Formula  Space group  System  Method  Remark  Result
Cs₂Pt  No. 194  -  PBEsol0  -  calculated E_gap 3.28 eV
ordered Hf₀.₂₅Ti₀.₇₅O₂  No. 47  -  LAK  doubtful  electron effective mass 0.94 m₀
TiMo₃Fe₈  No. 156  -0.5% uniaxial strain parallel to [0001]  EAM (force field)  -  average volume per atom 13.1 Å³/atom
ordered Hf₀.₅Zr₀.₅N  No. 129  biaxially strained by -3.6% in the (110) plane, cell otherwise fixed  PBEsol  -  average nearest-neighbour interatomic distance 2.167 Å; shortest center-to-vertex distance in the Zr coordination polyhedron 2.178 Å; maximum first-shell Zr–neighbour separation r_max 2.259 Å